Computed values

Formula  Space group  Case  Theory  Energy relative to the unstrained structure [meV per atom]  Uniaxial normal stress (compression negative) [GPa]
orthorhombic tridymite (silicon(IV) oxide)  C2221, no. 20  ε = +1.6% along [100], all other strain components zero  SCAN+rVV10  0.581  1.044